Calculated properties

Task: estimate the r²SCAN result for a H_i center in beta-Si3N4 (space group P63/m) (in the q = +1 charge state).
Answer: Bader charge on a single N atom at 1.1 Å from the defect centre -2.13 e, Bader charge on a single N atom at 1.6 Å from the defect centre -2.27 e, avg. Bader charge (3 Si sites, 2.2 Å from defect center) 3.08 e, avg. Bader charge (3 Si sites, 2.5 Å from defect center) 3.08 e, avg. Bader charge (3 N sites, 2.5 Å from defect center) -2.31 e and avg. Bader charge (3 N sites, 3.0 Å from defect center) -2.31 e